DFT results

1. CdMg3O4 (space group P-4m2): optB88-vdW ΔH_f -2.50 eV atom⁻¹